{"formula": "orthorhombic Ni3PdPt6B", "sg": "Cmcm, no. 63", "xc": "DFT (r2SCAN)", "formation energy from the elements [eV atom⁻¹]": -0.12}